Formula; System; Method; Remark; Result
low-density non-crystalline InGaZnO4 (mass density 4.75 g/cm³); "metal with a share of the trapped electrons at interstitial H (charge -1; with two electrons trapped on metals)"; r²SCAN ΔSCF; "not checked against measurements; a learned potential made the glass; some sites may ionize in a larger cell; some sites include a lasting rearrangement of the glass; most sites are probably less stable than at charge +1"; 1σ scatter in ΔEB(In 3d) over 32 sites where the atom is In 0.34 eV
the gas-phase ion-pair formation e⁻ + ZnH(iPr) → Zn(iPr)⁺ + H⁻ + e⁻; -; CCSD(T)//ωB97X-D3(BJ); not checked against measurements; 0 K thermochemical threshold energy 9.30 eV
reaction Ru(cymene)(chd)* → Ru(cyclo[C(CH(CH3)2)CHCHC(CH2)CHCH])(chd)* + H* on Ru(0001) precovered with 10.1 H per nm²; 1.59 nm² cell, chd: 1,3-cyclohexadiene, cymene: p-cymene; harmonic transition-state theory on optB88-vdW//rev-vdW-DF2; "the same calculation in rev-vdW-DF2 missed its lab check on clean surfaces' barriers; the search may have missed a lower arrangement of the layer; may be too fast, as any rise to the separated fragments isn't counted"; "log10 kf(200 °C) in s⁻¹ 9.4; log10 kf(300 °C) in s⁻¹ 10.0; log10 kf(400 °C) in s⁻¹ 10.5"
an extra Ir atom in amorphous ZrB2; relaxed from the largest voids, mean over sites; RPBE on r²SCAN geometries; "the same calculation in r2SCAN missed its lab check; a learned potential made the glass; some hops end in hardly any well; other atoms move most in some hops; single hops understate the barrier to diffusion"; "migration barrier of the lowest-energy single hop, relative to its starting site 2.14 eV; E_sol at the saddle point of the easiest hop, referenced to bulk Ir 1.41 eV"